We ran HSE06 hybrid DFT on C$_{20}$H$_{14}$MnO$_{10}$ (#2) (remark: doubtful: it includes the strain energy of another functional's geometry) and found that its enthalpy of formation is -0.5 eV/atom.
When BaMgTe2 (P4/mmm) is calculated with GGA-PBEsol, the enthalpy of formation is -1.1 eV/atom.
We ran RPA@r2SCAN on Al$_{2}$Ru (#139) and found that its enthalpy of formation is -0.7 eV/atom.
We ran MS-PBEl on Al$_{4}$Au$_{3}$SrBaAs (#25) and found that its enthalpy of formation is -0.7 eV/atom.
When NbPt2 (Immm) is calculated with vdW-DF2, the enthalpy of formation is -0.7 eV/atom.
We ran LAK on tetragonal zircon VBiO$_{4}$ (#141) and found that its enthalpy of formation is -2.2 eV/atom.
When Zn$_{4}$Pd$_{3}$CuBa$_{2}$ (#21) is calculated with r2SCAN+SOC (remark: doubtful: it includes the strain energy of another functional's geometry), the enthalpy of formation is -0.4 eV/atom.
We ran r2SCAN+D3(BJ) on AuAgK$_{2}$Se$_{2}$ (#12) and found that its enthalpy of formation is -0.8 eV/atom.
We ran GGA-PBEsol on Co$_{2}$Mn$_{4}$SiGe (#115) and found that its enthalpy of formation is -0.3 eV/atom.
When Ga$_{2}$CuHf$_{6}$ (#189) is calculated with PET-OMat-S (machine-learned potential), the enthalpy of formation is -0.3 eV/atom.
We ran r2SCAN meta-GGA on LaAu2O4 (I41/a) and found that its enthalpy of formation is -1.5 eV/atom.
When Pb$_{2}$GeSiP$_{4}$ (#82) is calculated with GGA-PBEsol, the enthalpy of formation is 0.0 eV/atom.